SiGe (F-43m) with 6.25% of the Ge atoms replaced by V (1.5×10²¹ cm⁻³), ordered alloy, periodic dopants in charge state q = 0, undoped lattice parameters from r2SCAN, w/o SOC; r2SCAN (remark: not checked against measurements); V d-band center (majority spin, in the conduction band) relative to the valence band maximum 1.30 eV; bottom of the V d level in the majority-spin channel of the conduction band, relative to the valence band maximum 0.95 eV; top of the majority-spin V d level in the conduction band above the valence band edge 1.96 eV; fractional occupation of the majority-spin V d level in the CB 0.0 %; share on V of the majority-spin V d level in the conduction band 54 %